- amorphous InGaZnO4 (a-InGaZnO4), In atom (with a share of the trapped electrons; neighbours O at 2.08, 2.13 and 2.15 Å; nearest metal Ga at 2.66 Å; 4.68 Å from the defect) at interstitial H (charge -1; as a hydroxyl; nearest metals Zn at 2.4 Å, Zn at 2.4 Å, Zn at 2.5 Å, In at 2.7 Å and Ga at 2.8 Å): r²SCAN (remark: not checked against measurements; a learned potential made the glass; metals trap two of the electrons, and in HSE06 such forms are almost never as stable as charge +1; includes a lasting rearrangement of the glass; without the cell's charged background, about 0.2 eV higher per unit of positive charge; with the core hole its sign may differ) initial-state In 1s binding-energy shift (relative to its element's mean in the defect-free film) 0.18 eV, initial-state In 1s binding-energy shift (relative to the same atom without the defect) 0.53 eV
- a-InGaZnO (In:Ga:Zn = 2:1:1), In atom (bonded to 5 O and 1 H; to 6 O without the defect; 2.02 Å from the defect) at an O vacancy holding two H (charge 0; as two H on metals; the missing O was bonded to 4 In; nearest metals In at 1.9 Å, In at 2.4 Å, In at 2.6 Å, In at 3.5 Å and In at 3.6 Å): r²SCAN (remark: not checked against measurements; a learned potential made the glass; includes a lasting rearrangement of the glass; with the core hole its sign may differ) initial-state In 1s binding-energy shift (relative to its element's mean in the defect-free film) 0.57 eV, initial-state In 1s binding-energy shift (relative to the same atom without the defect) 0.82 eV
- a-InGaZnO (In:Ga:Zn = 4:2:3), In atom (neighbours O at 2.08, 2.12, 2.13, 2.24 and 2.25 Å; nearest metal Ga at 3.19 Å; 2.34 Å from the defect) at an O vacancy (charge +2; the missing O was bonded to 2 In and 1 Ga; nearest metals In at 2.3 Å, In at 2.3 Å, Ga at 2.4 Å, Zn at 2.6 Å and Zn at 3.4 Å): r²SCAN (remark: not checked against measurements; a learned potential made the glass; without the cell's charged background, about 0.2 eV higher per unit of positive charge; with the core hole its sign may differ) initial-state In 1s binding-energy shift (relative to its element's mean in the defect-free film) 0.74 eV, initial-state In 1s binding-energy shift (relative to the same atom without the defect) 0.72 eV
- a-InGaZnO (In:Ga:Zn = 4:1:1), In atom (bonded to 5 O and 1 H; to 6 O without the defect; 2.32 Å from the defect) at interstitial H (charge -1; as H on metal; nearest metals Zn at 1.7 Å, In at 2.3 Å, In at 2.4 Å, In at 2.5 Å and In at 3.0 Å): r²SCAN (remark: not checked against measurements; a learned potential made the glass; usually not the lowest form at this charge; includes a lasting rearrangement of the glass; without the cell's charged background, about 0.2 eV higher per unit of positive charge; with the core hole its sign may differ) initial-state In 1s binding-energy shift (relative to its element's mean in the defect-free film) 0.36 eV, initial-state In 1s binding-energy shift (relative to the same atom without the defect) 0.45 eV
- a-InGaZnO (In:Ga:Zn = 10:1:1), In atom (bonded to 6 O; 3.84 Å from the defect) at an O vacancy holding one H (charge -1; as H on metal; the missing O was bonded to 4 In; nearest metals In at 2.2 Å, In at 2.2 Å, In at 2.2 Å, In at 2.3 Å and In at 3.6 Å): r²SCAN (remark: not checked against measurements; a learned potential made the glass; it may ionize in a larger cell; metals trap two of the electrons, and in HSE06 such forms are almost never as stable as charge +1; without the cell's charged background, about 0.2 eV higher per unit of positive charge; with the core hole its sign may differ) initial-state In 1s binding-energy shift (relative to its element's mean in the defect-free film) -0.04 eV, initial-state In 1s binding-energy shift (relative to the same atom without the defect) -0.06 eV